Computed values

YRuGa in Pnma was studied in r2SCAN, where its resistivity times mean free path along worst axis equals 24.7 ×10⁻¹⁶ Ω m².
Within r2SCAN, Ba₂Pt₆InGa in R3̄m is found to have a resistivity times mean free path along worst axis of 143 ×10⁻¹⁶ Ω m².
CuCoTe4 in C2/m was studied in r2SCAN, where its resistivity times mean free path along worst axis equals 38.4 ×10⁻¹⁶ Ω m².
Within r2SCAN, MoFe₁₄Ga in Cmmm is found to have a resistivity times mean free path along worst axis of 28.4 ×10⁻¹⁶ Ω m² and a spin polarisation of current of 37 %.